With r2SCAN + transition-state theory with a kT/h prefactor, we obtain for V_O near the a-Al₂O₃/a-In₃GaZn₂O₈ interface (1.3 Å into the amorphous In3GaZn2O8 from interface 1, total charge 0, reaction: the O vacancy + H2 → 2 H on its cations) (remark: one path at one site in one model; not checked against measurements) a log10 of the zero-point-corrected forward rate per second (at 125 °C) of 5.8, a log10 of the zero-point-corrected forward rate per second (at 400 °C) of 8.9, a log10 of the zero-point-corrected reverse rate per second (at 125 °C) of -3.2 and a log10 of the zero-point-corrected reverse rate per second (at 400 °C) of 3.6.
With r2SCAN + transition-state theory with a kT/h prefactor, we obtain for V_O near the a-HfO₂/a-InGaZn₄O₇ interface (6.6 Å into the amorphous InGaZn4O7 from interface 2, total charge +1, reaction: H in the O vacancy → the vacancy + H on a nearby anion) (remark: one path at one site in one model; an end point may not be fully relaxed; the path dips below its start; not checked against measurements) a log10 of the zero-point-corrected forward rate per second (at 125 °C) of -2.4 and a log10 of the zero-point-corrected forward rate per second (at 400 °C) of 4.1.
With HISS + transition-state theory with a kT/h prefactor, we obtain for the As_2O≡Ga• defect near the interface of Al₂O₃ on cation-ended In₀.₅Ga₀.₅As(001) (0.5 Å into the In0.5Ga0.5As from interface 1, the upper cation-terminated (001) face of In0.5Ga0.5As against Al2O3, total charge +1, reaction: Ga-H + H on an anion → bare Ga + H2) (remark: one path at one site in one model; not checked against measurements) a log10 of the zero-point-corrected forward rate per second (at 125 °C) of 2.6, a log10 of the zero-point-corrected forward rate per second (at 400 °C) of 7.1, a log10 of the zero-point-corrected reverse rate per second (at 125 °C) of 10.0 and a log10 of the zero-point-corrected reverse rate per second (at 400 °C) of 11.4.
Calculations on a near-interface N dangling bond back-bonded to three Ga atoms in Al₂O₃/Al₀.₂₅Ga₀.₇₅N(0001) (1.0 Å into the Al0.25Ga0.75N from interface 2, the N face, (000-1), of Al0.25Ga0.75N against Al2O3, total charge 0, reaction: N-H + H′2 → N-H′ + HH′) with RPBE + transition-state theory with a kT/h prefactor (remark: one path at one site in one model; not checked against measurements) yield a log10 of the zero-point-corrected forward rate per second (at 125 °C) of -9.8, a log10 of the zero-point-corrected forward rate per second (at 400 °C) of -0.3, a log10 of the zero-point-corrected reverse rate per second (at 125 °C) of -9.8 and a log10 of the zero-point-corrected reverse rate per second (at 400 °C) of -0.3.
Calculations on an As dangling bond (backed by two Ga and one As) near the interface of Al2O3 on As-terminated GaAs(001) (1.6 Å into the GaAs from interface 2, the lower As-terminated (001) face of GaAs against Al2O3, total charge 0, reaction: As-H → bare As + H in a nearby bond) with HSE06 + transition-state theory with a kT/h prefactor (remark: one path at one site in one model; a route with other bond changes is lower; the bonds that change differ from those named; not checked against measurements) yield a log10 of the zero-point-corrected forward rate per second (at 125 °C) of -1.8, a log10 of the zero-point-corrected forward rate per second (at 400 °C) of 4.5, a log10 of the zero-point-corrected reverse rate per second (at 125 °C) of -7.5 and a log10 of the zero-point-corrected reverse rate per second (at 400 °C) of 1.1.
Calculations on a Si DB backed by three Si atoms near the Si(001)/Si₂N₂O interface (1.0 Å into the Si from interface 2, total charge 0, reaction: Si-H + H2O → Si-OH + H2) with r2SCAN+rVV10 + transition-state theory with a kT/h prefactor (remark: one path at one site in one model; the bonds that change differ from those named; not checked against measurements) yield a log10 of the zero-point-corrected forward rate per second (at 125 °C) of -1.3, a log10 of the zero-point-corrected forward rate per second (at 400 °C) of 4.7, a log10 of the zero-point-corrected reverse rate per second (at 125 °C) of -1.9 and a log10 of the zero-point-corrected reverse rate per second (at 400 °C) of 4.4.
With HSE06 + transition-state theory with a kT/h prefactor, we obtain for a Si dangling bond (backed by three Si, a centre of the Pb family) near the interface of Si₄O₅N₂ on (001)-oriented Si (0.9 Å into the Si from interface 1, total charge +1, reaction: Si-H + H on an anion → bare Si + H2) (remark: one path at one site in one model; the H2 is bound to the site; this method missed its lab check) a log10 of the zero-point-corrected forward rate per second (at 125 °C) of 1.3, a log10 of the zero-point-corrected forward rate per second (at 400 °C) of 6.3, a log10 of the zero-point-corrected reverse rate per second (at 125 °C) of 10.0 and a log10 of the zero-point-corrected reverse rate per second (at 400 °C) of 11.4.
Calculations on Si dangling bond with two Si and one O back bonds near the interface of Si(001) with a HfO₂/SiO₂ stack (0.6 Å into the Si from interface 1, the upper (001) face of Si against SiO2, total charge 0, reaction: Si• + HCl → Si-Cl + H) with RPBE + transition-state theory with a kT/h prefactor (remark: one path at one site in one model; the released atom ends up bonded, not free; not checked against measurements) yield a log10 of the zero-point-corrected forward rate per second (at 125 °C) of 9.5 and a log10 of the zero-point-corrected forward rate per second (at 400 °C) of 11.1.
With HISS + transition-state theory with a kT/h prefactor, we obtain for a C dangling bond (backed by three Si) near the interface of SiO2 on the polar faces of 4H-SiC (model 4) (0.8 Å into the 4H-SiC from interface 2, the C face, (000-1), of 4H-SiC against SiO2, total charge 0, reaction: C• + H2 → C-H + H) (remark: one path at one site in one model; the same calculation in HSE06 missed its lab check) a log10 of the zero-point-corrected forward rate per second (at 125 °C) of 5.9, a log10 of the zero-point-corrected forward rate per second (at 400 °C) of 9.0, a log10 of the zero-point-corrected reverse rate per second (at 125 °C) of 4.9 and a log10 of the zero-point-corrected reverse rate per second (at 400 °C) of 8.4.
With HSE06 + transition-state theory with a kT/h prefactor, we obtain for regular Ga-O bond near the a-HfO₂/a-InGaZnO₄ interface (1.4 Å into the amorphous InGaZnO4 from interface 1, total charge 0, reaction: among the atoms of Ga-O + HF, a step that breaks Ga-O, In-O, In-O, In-O, In-F, In-O, In-O, Zn-O, Zn-O, O-Hf, O-Hf and Hf-O and forms Ga-F, Ga-O, Ga-O, Ga-O, In-O, In-O, In-O, In-O, Zn-O, O-Hf, Hf-O, Hf-O and Hf-H) (remark: one path at one site in one model; a more direct path may be much lower; may include a change elsewhere in the stack; not checked against measurements) a log10 of the zero-point-corrected forward rate per second (at 125 °C) of -3.1, a log10 of the zero-point-corrected forward rate per second (at 400 °C) of 3.7, a log10 of the zero-point-corrected reverse rate per second (at 125 °C) of 11.0 and a log10 of the zero-point-corrected reverse rate per second (at 400 °C) of 12.0.
With LC-ωPBE + transition-state theory with a kT/h prefactor, we obtain for a Ge2O≡Si• center near the interface of HfO₂/SiO₂ with Si₀.₇₅Ge₀.₂₅(001) coherently strained to Si (0.4 Å into the Si0.75Ge0.25 from interface 4, the lower (001) face of Si0.75Ge0.25 against SiO2, total charge 0, reaction: Si• + HCl → Si-Cl + H) (remark: one path at one site in one model; the released atom ends up bonded, not free; not checked against measurements) a log10 of the zero-point-corrected forward rate per second (at 125 °C) of -0.5 and a log10 of the zero-point-corrected forward rate per second (at 400 °C) of 5.2.
With RPBE + transition-state theory with a kT/h prefactor, we obtain for an O vacancy near the interface of amorphous Al2O3 on amorphous InGa3Zn2O8 (1.2 Å into the amorphous Al2O3 from interface 1, total charge 0, reaction: the O vacancy + H2 → 2 H on its cations) (remark: one path at one site in one model; not checked against measurements) a log10 of the zero-point-corrected forward rate per second (at 125 °C) of 5.7 and a log10 of the zero-point-corrected forward rate per second (at 400 °C) of 8.9.
Calculations on a dangling bond on an N atom bonded to two Ga and one Al, near Si₃N₄/polar-Al₀.₂₅Ga₀.₇₅N interfaces (1.0 Å into the Al0.25Ga0.75N from interface 2, the N face, (000-1), of Al0.25Ga0.75N against Si3N4, total charge 0, reaction: N-H + H′2 → N-H′ + HH′) with RPBE + transition-state theory with a kT/h prefactor (remark: one path at one site in one model; an end point may not be fully relaxed; more than one step, with one saddle converged; not checked against measurements) yield a log10 of the zero-point-corrected forward rate per second (at 125 °C) of -7.2 and a log10 of the zero-point-corrected forward rate per second (at 400 °C) of 1.2.
With HSE06 + transition-state theory with a kT/h prefactor, we obtain for a Si dangling bond (backed by three Si, a centre of the Pb family) near the interface of SiO₂ on Si₀.₇₅Ge₀.₂₅(110) pseudomorphic to Si (0.7 Å into the Si0.75Ge0.25 from interface 2, total charge 0, reaction: Si-H → bare Si + H in a nearby bond) (remark: one path at one site in one model; this method missed its lab check) a log10 of the zero-point-corrected forward rate per second (at 125 °C) of -21.0, a log10 of the zero-point-corrected forward rate per second (at 400 °C) of -6.9, a log10 of the zero-point-corrected reverse rate per second (at 125 °C) of 4.6 and a log10 of the zero-point-corrected reverse rate per second (at 400 °C) of 8.2.
With HISS + transition-state theory with a kT/h prefactor, we obtain for a near-interface N dangling bond back-bonded to three Ga atoms in Al₂O₃/GaN(0001) (1.1 Å into the GaN from interface 2, the N face, (000-1), of GaN against Al2O3, total charge 0, reaction: N-H + H′2 → N-H′ + HH′) (remark: one path at one site in one model; not checked against measurements) a log10 of the zero-point-corrected forward rate per second (at 125 °C) of -11.9, a log10 of the zero-point-corrected forward rate per second (at 400 °C) of -1.5, a log10 of the zero-point-corrected reverse rate per second (at 125 °C) of -11.9 and a log10 of the zero-point-corrected reverse rate per second (at 400 °C) of -1.5.
Calculations on a C dangling bond (backed by three C) near the interface of SiO2 on diamond(111) (0.7 Å into the diamond from interface 1, total charge 0, reaction: C• + H2 → C-H + H) with HSE06 + transition-state theory with a kT/h prefactor (remark: one path at one site in one model; not checked against measurements) yield a log10 of the zero-point-corrected forward rate per second (at 125 °C) of 5.8, a log10 of the zero-point-corrected forward rate per second (at 400 °C) of 8.9, a log10 of the zero-point-corrected reverse rate per second (at 125 °C) of 6.3 and a log10 of the zero-point-corrected reverse rate per second (at 400 °C) of 9.2.